Calculated properties

[rev-vdW-DF2] NpS2 (space group P4/nmm, No. 129), Sb_S (5-fold site), 12.5% Sb doping: density of electronic states g(E) within roughly 0.4 eV on either side of the Fermi level = 1.961 states/eV per atom, spin polarization near EF = 81.23 %, total spin magnetic moment of the cell = 12.08 μ_B, largest atomic spin magnetic moment = 3.463 μ_B
[DFT (PBEsol)] C4Hf3Nb (space group Cmmm, No. 65), Si_C (next to 4 Hf and 2 Nb), substituted fraction x = 1/16: density of electronic states g(E) within roughly 0.4 eV on either side of the Fermi level = 0.250 states/eV per atom
[OFR2] Z phase (CrNNb), N_Cr^{×}, 24-atom simulation cell: density of electronic states g(E) within roughly 0.4 eV on either side of the Fermi level = 0.459 states/eV per atom
[DFT (r2SCAN)] Ca3MgPd8 (space group R3m, No. 160), Cd_Ca (next to 3 Ca, 1 Mg and 12 Pd), substituted fraction x = 1/12 (remark: doubtful): density of electronic states g(E) within roughly 0.4 eV on either side of the Fermi level = 0.552 states/eV per atom
[DFT (PBEsol)] NbTiZn2 (space group P4/mmm, No. 123), V_Nb^{×}, 32-atom simulation cell: density of electronic states g(E) within roughly 0.4 eV on either side of the Fermi level = 0.786 states/eV per atom
[hybrid DFT (HSE06)] Cu4W (space group Pm, No. 6), V_Cu^{×} (next to 8 Cu and 2 W), 30-atom simulation cell: density of electronic states g(E) within roughly 0.4 eV on either side of the Fermi level = 0.393 states/eV per atom
[r²SCAN+rVV10] Au4Pt (space group I4/m, No. 87): density of electronic states g(E) within roughly 0.4 eV on either side of the Fermi level = 0.325 states/eV per atom
[hybrid DFT (HSE06)] FeIn5Sc (space group Pmmm, No. 47): density of electronic states g(E) within roughly 0.4 eV on either side of the Fermi level = 0.315 states/eV per atom, largest atomic spin magnetic moment = 2.927 μ_B